First-principles data

[r2SCAN+rVV10] atomic N adsorbed on Si(100)-(2×1), with one Cl on each dimer atom, surface concentration 0.85E14 cm-2 (remark: the gap nearly closes, so it's sensitive to the cell and method; a bond of the surface opens): q_ads (Bader, net) = -2.02 e, vacuum-level change caused by the adsorbate = 0.16 eV, adsorbate magnetic moment, Hirshfeld spin analysis, magnitude = 0.31 μB
[optB88-vdW] TiBr4 adsorbed on bare C54-TiSi2(001), coverage 0.64 per nm², intact (remark: partly dissociated, with a bond stretched by over 18%; the thin slab distorts; the surface is metastable, as it has a lower form): shortest Ti-Si bond length between adsorbate and surface = 2.48 Å
[transition-state theory on HSE06-D3(BJ)//r2SCAN+rVV10] a-SiO2 (4.1 OH/nm²), Mo(CO)6 adsorbed on a full inhibitor layer of HCOOH (bound by HCOOH + OH* → CHO2* + H2O; 4.1 per nm²), 1.45 nm² surface unit cell (remark: not checked against measurements; one patch of a glass that a learned potential made; the slab has a lower form; with estimated vibrations): Ea(molecular desorption, 250 °C) in the Arrhenius rate law = 0.48 eV, common logarithm of k_des in s⁻¹ for the molecularly adsorbed species leaving intact at 150 °C = 10.6, common logarithm of k_des in s⁻¹ for the molecularly adsorbed species leaving intact at 250 °C = 11.8, common logarithm of k_des in s⁻¹ for the molecularly adsorbed species leaving intact at 350 °C = 12.5
[CCSD(T)//ωB97X-D3(BJ)] gaseous SiH2(C2H4), name: (ethylene)dihydridosilicon (remark: not checked against measurements): vertical ionization energy = 9.33 eV, adiabatic ionization energy = 8.47 eV
[optB88-vdW//rev-vdW-DF2] reaction CoH(PF3)4(g) + 2 Al(CH3)2Cl(g) → CoAl(s) + Al(CH3)Cl2(g) + 4 PF3(g) + 2 CH3(g) + CH4(g) (remark: this method missed its lab check, putting depositions too far uphill): reaction energy (electronic) = 4.00 eV, ΔrG at 200 °C, pi = 1 bar for every gas = 0.26 eV, ΔrG at 300 °C, pi = 1 bar for every gas = -0.44 eV, ΔrG at 400 °C, pi = 1 bar for every gas = -1.12 eV
[r2SCAN+rVV10] β-phase Si3N4(0001) covered by 6.0 OH and 6.0 NH per nm², (1-ethyl-1,4-cyclohexadiene)(ethylbenzene)ruthenium adsorbed, 1.50 nm² surface unit cell (remark: not checked against measurements; the slab has a lower form): molecular adsorption energy (negative if bound) = -0.91 eV
[r2SCAN+rVV10] hexagonal Mo1 S2 in P63/mmc, 2H, tensile loading ∥ [2-1-10], uniaxial stress state: Mo-S bond length (most elongated bond of this type) under a tensile strain of 12.5% = 2.478 Å, Mo-S bond length (most elongated bond of this type) under a tensile strain of 15% = 2.492 Å
[B2GP-PLYP-D3(BJ)//ωB97X-D3(BJ)] Cl⁻ production by DEA to gas-phase HfCl3(OH) with HfCl2(OH) as the neutral fragment (remark: not checked against measurements): 0 K thermochemical limit for the reaction = 1.78 eV
[DFT-r2SCAN] vacant O site in amorphous InGaZnO4 (270 K/ps quench), mean value over the sites (remark: a learned potential made the glass; not checked against measurements; the RPA puts such levels lower in energy; some of its traps are shallow in r2SCAN, and may ionise in a larger cell): (+2/0) charge transition level below the CBM = -0.31 eV, energy separation EC − ET for the +2/0 transition, each charge state having made any downhill hop = -0.37 eV, E_CBM − E(+2/0) with both charge states at the same site = -0.17 eV
[HSE06 on r2SCAN geometries] amorphous In-Ga-Zn oxide (In:Ga:Zn = 1:4:1), H atom (neighbours Ga at 1.56 Å (which has 3 O); nearest O at 2.40 and 2.61 Å) at interstitial H (charge -1; as H on metal; nearest metals Ga at 1.6 Å, Ga at 2.5 Å, In at 2.7 Å, Ga at 2.9 Å and Ga at 3.4 Å) (remark: such values missed their lab check, which had only other elements; a learned potential made the glass; usually not the lowest form at this charge): ²H quadrupolar coupling constant (C_Q) = 0.081 MHz, quadrupolar asymmetry parameter ηQ = 0.07
[DFT-r2SCAN] wurtzite AlN with Li on 8.33% of the cation sites and Hf on 16.7% of the cation sites, stress-free, one quasi-random Al36Hf8Li4N48 cell (remark: not checked against measurements): unit-cell parameter a = 3.212 Å, cell parameter c = 5.006 Å
[transition-state theory on r2SCAN+rVV10] clean molybdenum (110) surface, reaction [C4H7O]* + Ru(tmm)(CO)3 → [C4H7O]Ru(tmm)(CO)2* + CO (Ru(tmm)(CO)3 = tricarbonyl(trimethylenemethane)ruthenium) at a full inhibitor layer of butanal (bound by butanal → C4H7O* + ½ H2; 5.9 per nm²), less one molecule per cell,, 1.54 nm² periodic slab, gas held at 10 Pa (remark: not checked against measurements; from a constrained structure, not a true saddle; the final products' energy is unknown; with estimated vibrations): lg(r_net / s⁻¹) per site, competing pathways excluded, T = 150 °C = -32.8, lg(r_net / s⁻¹) per site, competing pathways excluded, T = 250 °C = -27.1, lg(r_net / s⁻¹) per site, competing pathways excluded, T = 350 °C = -23.2
[r2SCAN with HSE06 band edges] anatase (TiO2), Pt in an interstitial position (remark: a lower state may be missing; an unsure finite-size correction; the carriers may be the host's own; a charge may not be stable; such peaks were too low in GaN): vertical emission energy for radiative electron capture by the +5 state = 2.54 eV
[vdW-DF2] SiH4 on an initially clean (110) surface of RuAl, coverage 1.00 per nm², reacted: split into SiH2 (on Ru) and 2 × H (on Ru), 2 Si-H bonds opened: shortest Si-Ru bond length between adsorbate and surface = 2.46 Å
[HSE06 on r2SCAN geometries] amorphous mixed oxide of indium, gallium and zinc in the atomic proportions 1:1:2, Zn atom (bonded to 4 O; 3.13 Å from the defect) at interstitial H (charge +1; as a hydroxyl; nearest metals Zn at 2.2 Å, Zn at 2.4 Å, Zn at 2.5 Å, Ga at 2.5 Å and In at 2.7 Å) (remark: such values missed their lab check; a learned potential made the glass): ⁶⁷Zn quadrupolar coupling constant C_Q = 19.7 MHz
[ωB97M-V//ωB97X-D3(BJ)] gas-phase reaction e + Zr(GeH3)Cl3 → Zr(GeH3)Cl2 + Cl⁺ + 2e (remark: not checked against measurements): 0 K thermochemical limit for the reaction = 18.06 eV
[DFT-HSE06] regular Al-O bond near the interface of Al2O3 on Al0.25Ga0.75N(0001), 1.6 Å into the amorphous Al2O3 from interface 1, the Ga face, (0001), of Al0.25Ga0.75N against Al2O3, total charge 0, reaction: among the atoms of Al-O + H2O, a step that breaks Ga-O, O-Al, O-Al, Al-O and O-H and forms Ga-O, Al-O, O-H, O-Al, Al-O, Al-O and Al-O (remark: one path at one site in one model; a more direct path may be much lower; not checked against measurements): Ea,fwd = 0.64 eV, reverse barrier = 1.26 eV
[RPBE//rev-vdW-DF2] the reaction SiF4* → SiF3* + F* on Si-terminated tetragonal MoSi2(112) precovered with 14.5 F per nm², 1.24 nm² cell (remark: the layer has a lower arrangement that the search missed; the surface itself rearranges; counts from the reactant's rearranged layer; the top may be too high, as its layer is in a higher form than the reactant's; may include a further rebuilding of the surface; only an estimate, as no saddle converged): energy of the activated complex relative to the reactant in the gas phase = 4.30 eV, change in transition-state energy from the clean surface, with both energies relative to the gas = 3.07 eV
[LAK on r2SCAN geometries] amorphous mixed oxide of indium, gallium and zinc in the atomic proportions 2:1:1, O atom (bonded to 3 In and 1 Zn at 1.96 to 2.26 Å), quenched structure 2, no defects (remark: such values missed their lab check; a learned potential made the glass): ¹⁷O QCC (C_Q) = 2.13 MHz
[ωB97M-V//ωB97X-D3(BJ)] TiCl4(AsH3)⁺ → Cl⁺ + TiCl3(AsH3) in the gas phase (remark: not checked against measurements): ΔE of dissociation at 0 K = 6.79 eV
[r2SCAN+rVV10//rev-vdW-DF2] Th2S3-type Ti2O3 in Pnma (remark: not checked against measurements): enthalpy of formation at 298 K from solid Ti and O2 gas at 1 bar (harmonic approximation) = -3.240 eV atom⁻¹
[HSE06 on r2SCAN geometries] amorphous Ga-Zn mixed oxide with a molar Ga-to-Zn ratio of 1:1, O atom (neighbours Ga at 1.84 Å (which has 3 O), Ga at 1.87 Å (4 O), Zn at 2.09 Å (5 O); 2.57 Å from the defect) at an O vacancy (charge +1; the missing O was bonded to 2 Ga and 2 Zn; nearest metals Zn at 1.9 Å, Ga at 2.0 Å, Ga at 2.5 Å, Zn at 2.6 Å and Zn at 3.1 Å) (remark: a learned potential made the glass; this form is never the stable one in HSE06): local s spin magnetization inside the PAW sphere = 0.007 electrons, spin-up minus spin-down p occupancy of the atom's PAW sphere = 0.036 electrons
[DFT-PBEsol] diffusion of Cu along the (10-12)[1-210] symmetric tilt GB in hcp Ru (remark: the same calculation in r2SCAN missed its lab check): activation energy for diffusion along [1-210] (including any defect formation energy) = 3.95 eV, activation energy for diffusion along [10-1-1] (including any defect formation energy) = 4.17 eV
[DFT-PBEsol] Σ49 (853)[-111] symmetric tilt grain boundary in bcc Ta (remark: the same calculation in r2SCAN missed its lab check): specific grain boundary energy = 1.142 J m⁻²